DFT results

tetragonal FeIr7 [P4/mmm]
functional: r2SCAN meta-GGA
transport spin polarisation Pt (negative for minority spin): 0.0 %
ωp,min over all directions: 3.77 eV
largest plasma energy ħω_p along any direction: 6.69 eV
resistivity–MFP product: 7.6 10⁻¹⁶ Ω m²
product of bulk resistivity and mean free path along the most favourable axis: 6.1 10⁻¹⁶ Ω m²
resistivity × electron MFP, worst axis: 15.1 10⁻¹⁶ Ω m²

BaHgSi [P63/mmc]
functional: r2SCAN meta-GGA
transport spin polarisation Pt (negative for minority spin): 0.0 %

tetragonal NbFeRu2 [P4/mmm]
functional: r2SCAN meta-GGA
transport spin polarisation Pt (negative for minority spin): 0.0 %
ωp,min over all directions: 2.84 eV
largest plasma energy ħω_p along any direction: 4.33 eV
resistivity–MFP product: 17.1 10⁻¹⁶ Ω m²
product of bulk resistivity and mean free path along the most favourable axis: 13.4 10⁻¹⁶ Ω m²
resistivity × electron MFP, worst axis: 38.2 10⁻¹⁶ Ω m²

orthorhombic SrPr4Pt5 [Cmcm]
functional: r²SCAN+rVV10
transport spin polarisation Pt (negative for minority spin): 0.0 %
rms group velocity of electrons at the Fermi energy: 5.26 10⁵ m/s
ωp,min over all directions: 1.89 eV
resistivity–MFP product: 16.6 10⁻¹⁶ Ω m²
product of bulk resistivity and mean free path along the most favourable axis: 11.1 10⁻¹⁶ Ω m²
resistivity × electron MFP, worst axis: 66.6 10⁻¹⁶ Ω m²

monoclinic Ba3InN [C2/m]
functional: r2SCAN meta-GGA
transport spin polarisation Pt (negative for minority spin): 0.0 %
ωp,min over all directions: 0.75 eV
largest plasma energy ħω_p along any direction: 2.07 eV
resistivity–MFP product: 65.6 10⁻¹⁶ Ω m²
product of bulk resistivity and mean free path along the most favourable axis: 33.3 10⁻¹⁶ Ω m²
resistivity × electron MFP, worst axis: 219.0 10⁻¹⁶ Ω m²

tetragonal CsPd5BiS2 [P4/mmm]
functional: DFT (PBEsol)
transport spin polarisation Pt (negative for minority spin): 0.0 %
plasma frequency anisotropy (ωp,max − ωp,min): 3.70 eV

LuNiAl4 [Cmcm]
functional: r2SCAN meta-GGA
transport spin polarisation Pt (negative for minority spin): 0.0 %
ωp,min over all directions: 2.80 eV
largest plasma energy ħω_p along any direction: 5.41 eV
resistivity–MFP product: 16.6 10⁻¹⁶ Ω m²
product of bulk resistivity and mean free path along the most favourable axis: 11.9 10⁻¹⁶ Ω m²
resistivity × electron MFP, worst axis: 37.0 10⁻¹⁶ Ω m²

HfNb2H4 [I41/a]
functional: r2SCAN meta-GGA
transport spin polarisation Pt (negative for minority spin): 0.0 %
ωp,min over all directions: 3.21 eV
largest plasma energy ħω_p along any direction: 3.82 eV
resistivity–MFP product: 14.9 10⁻¹⁶ Ω m²
product of bulk resistivity and mean free path along the most favourable axis: 13.4 10⁻¹⁶ Ω m²
resistivity × electron MFP, worst axis: 19.4 10⁻¹⁶ Ω m²